Calculated properties

MEAM (force field) run on MnFeCo5 (space group P2/m) finished: bulk elastic modulus = 186 GPa
PET-MAD-S 1.6 (machine-learned potential) run on Ag2BiSbF8 (space group I4/mmm) finished: bulk elastic modulus = 83 GPa
PET-OMat-S (machine-learned potential) run on ZrOsFeSn (space group P-43m) finished: bulk elastic modulus = 178 GPa
rigid-ion Morse (force field) run on SrGe2O5 (space group P-1) (remark: doubtful) finished: bulk elastic modulus = 137 GPa
PBEsol run on MgBeSe2 (space group I-42d) finished: bulk elastic modulus = 62 GPa
MACE-MPA-0 (machine-learned potential) run on Ag3AuCd2O8 (space group P-1) finished: bulk elastic modulus = 93 GPa
PBEsol run on Hf4Ti3C3N4 (space group R3m) finished: bulk elastic modulus = 267 GPa
MACE-MPA-0 (machine-learned potential) run on Ca3Cu7Zn2 (space group R-3m) finished: bulk elastic modulus = 64 GPa
PBEsol run on Pd4Cu3Al2 (space group P-3m1) finished: bulk elastic modulus = 178 GPa
PBEsol run on ScPdAuZn (space group F-43m) finished: bulk elastic modulus = 134 GPa
PBEsol run on Sr2Te5Se (space group Cmm2) finished: bulk elastic modulus = 35 GPa
PBEsol run on AlInN2 (space group Cmmm) finished: bulk elastic modulus = 155 GPa